## VW2 (#139)
r2SCAN meta-GGA results
V-3d N(EF) per eV per V atom: 0.42
W-5d N(EF) per eV per W atom: 0.29